Simulation summary

r2SCAN+rVV10 run on a-Si2N2O (1.7 NH2 nm⁻², 3.4 OH nm⁻², 3.4 NH nm⁻²), etch step (*N)(*O)2SiF + H2O(g) → (*O)2SiF(OH) + *NH (H2O breaking the Si-N back bond), at the Si that starts bonded to F at 1.59, O at 1.62, O at 1.62 and N at 1.70 Å, whose 1.70 Å bond breaks, 1.18 nm² cell (remark: this method missed its lab check on barriers; a lower path may exist; its edge-sharing tetrahedra may be unusually reactive; one patch of a glass that a learned potential made; one site of one small amorphous model; the path runs on past a lower adduct; the surface is metastable, as it has a lower form) finished: energy barrier from the adsorbed reactants to the transition state = 1.60 eV, ΔE‡ measured from the separated reactants = 0.75 eV, reverse barrier height (from an intermediate state) = 1.20 eV
HSE06 on r2SCAN+rVV10 geometries run on Ce-substituted brookite TiO2 (1 Ce replacing Ti per 16 formula units), stress-free, space group P1 (remark: not checked against measurements; the brookite cell's phonons weren't tested) finished: calculated band gap = 3.86 eV